Calculated properties

monoclinic ZrSiC$_{2}$ (Cm), under 1.5 GPa pressure
functional: PET-OMat-S (machine-learned potential)
average volume per atom: 12.2 Å3/atom

orthorhombic TiMoSe$_{4}$ (Imma)
functional: DFT (r2SCAN)
average volume per atom: 21.4 Å3/atom